## Pt2Ag2MgPb [Imm2, no. 44]
PBE results
remark: doubtful: it includes the strain energy of another functional's geometry
formation energy referenced to the Imma phases of PtAgPb and PtAgMg: -4.846 meV per atom